Computed values

crystal  symmetry  case  functional  result  observed
WTaS4  P-6m2  P substituting for S (next to 3 Ta), 1 in 16  vdW-DF-cx  density of states within about 0.4 eV of the Fermi level 0.349 states/eV per atom  -
InSb (indium antimonide)  -  (110) face, 7.0 Å thin film  HSE06  electron affinity 4.1 eV  electron affinity = 4.59 eV (single crystal, (110) face, photoelectric threshold minus gap)